Simulation summary

| compound | symmetry | system | theory | remark | result |
|---|---|---|---|---|---|
| (10-11) C2HfNb surface | #166 | outermost layer half a plane of Hf, subsurface C | r2SCAN meta-GGA | - | tensile surface stress averaged over directions 0.6 N/m |
| Al2As3Ga | #9 | Si substitutional on Ga (SiGa), in the growth environment that most promotes this defect | r2SCAN with HSE06 band edges | further charges may be stable | formation energy with Fermi level at valence band top (charge +1) -0.58 eV; formation energy with Fermi level at valence band top (charge -1) 3.42 eV |